r2SCAN run on RbZnP (P63/mmc), (11-20) surface, 10.1 Å film finished: ionization potential (IP) = 3.65 eV
PBEsol+SOC run on FeRh2Ge (I4/mmm) finished: total magnetic moment per atom = 0.92 Bohr magnetons per atom; vs lab value: FeRh2Ge (L21 type, tetragonally distorted, I4/mmm): saturation moment per atom 0.547 μB (77 K, in 3 kOe field, may be unsaturated)
optB86b-vdW run on WMoS2Se2 (P2/m), sheet, 1 layer (remark: doubtful) finished: EA = 4.38 eV
LDA run on Zr3RhCu2Al3 (P-62m, hexagonal) finished: D(E) averaged from about 0.4 eV below to about 0.4 eV above EF = 0.789 states/eV per atom
PBEsol run on Rb4Cd2PbSn (Amm2, orthorhombic) finished: mass per unit volume = 4.566 g cm⁻³, ⟨dNN⟩ = 3.314 Å, lattice parameter a = 6.621 Å, b-axis lattice constant = 11.33 Å, lattice parameter c = 8.656 Å, average bond length from Cd to its 2 closest atoms = 2.795 Å
r2SCAN run on MoCr4 (I4/m), (100) surface, 9.7 Å film finished: D(E) averaged from about 0.2 eV below to about 0.2 eV above EF = 0.859 states/eV per atom
r2SCAN run on KCuTe (P-6m2), (11-20) surface, 6.6 Å film finished: EA = 2.18 eV
PBEsol run on MgAl2O4 (Cmcm, orthorhombic), Hg dopant on an Al site (HgAl), 1 in 12 finished: total magnetization of the cell = 1 Bohr magnetons, largest local magnetic moment (spin contribution) = 0.216 Bohr magnetons
r2SCAN run on BaSrSeTe (R3m), (11-20) surface, 11.6 Å film finished: EA = 2.23 eV
r2SCAN run on ZrTi7C4 (Pm) finished: lattice parameter a = 5.209 Å, b-axis lattice constant = 6.228 Å, lattice parameter c = 5.388 Å
PBEsol run on Y4GeBiTe2 (P2/m) finished: enthalpy of formation = -1.24 eV/atom
HISS run on Y3PSe2, (10-10) film, about 14 Å thick ({211} on the underlying cubic axes), with Sc for the outermost Y finished: D(E) averaged from about 0.2 eV below to about 0.2 eV above EF = 0.305 states/eV per atom
HSE06 run on Mn4VPtC2 (Immm, orthorhombic) finished: D(E) averaged from about 0.4 eV below to about 0.4 eV above EF = 0.492 states/eV per atom
BLYP run on TlCdAsBr6 (P312, trigonal) finished: calculated maximum gap around the Fermi energy = 2.447 eV, calculated energy gap between occupied and unoccupied states = 2.447 eV
r2SCAN run on Au4Cu2LiZn2 (C2/m, monoclinic) finished: volume = 14.8 Å³/atom
optB88-vdW run on AlCl3 (R-3, rhombohedral) (remark: doubtful) finished: electron band mass = 0.50 mₑ
optB88-vdW run on Nb6Cu7 (R-3m), (10-11) surface, 12.6 Å film finished: calculated E_gap = 0.00 eV
HSE06 run on MnNi3 (P6_3/mmc, hexagonal), Co dopant on a Mn site (CoMn), 1 in 6 (remark: doubtful: the cells may be in different spin or electronic states, so their differences needn't come from the stated change) finished: energy of substitution = 0.07 eV
HSE12s run on Ta2V3W (R-3m, rhombohedral) finished: D(E) averaged from about 0.4 eV below to about 0.4 eV above EF = 0.449 states/eV per atom
r2SCAN run on HfPt7 (100) (I4/mmm, tetragonal), 5.9 Å film finished: D(E) averaged from about 0.2 eV below to about 0.2 eV above EF = 0.977 states/eV per atom
r2SCAN+D3(BJ) run on O1-NiO2 (P-3m1), Be substituting for Ni, 1 in 9 finished: lattice parameter a = 2.768 Å, mean distance between the dopant and its 6 nearest neighbours = 1.813 Å, volume change per atom = -4.176 %
EV93 run on Cd3SSeTe (010) (Cc, monoclinic), 3.8 Å film finished: ionization potential (IP) = 5.18 eV
r2SCAN run on Ta2Ni9Al (P4/mmm), neutral Ta vacancy, 48-atom cell finished: mean outward relaxation of the nearest neighbours around the defect = -0.041 Å, maximum host-atom displacement Δr_max = 0.087 Å
optB88-vdW run on Ti2Ir3Sn2 (11-20) (R3m, rhombohedral), 4.4 Å film finished: D(E) averaged from about 0.2 eV below to about 0.2 eV above EF = 0.842 states/eV per atom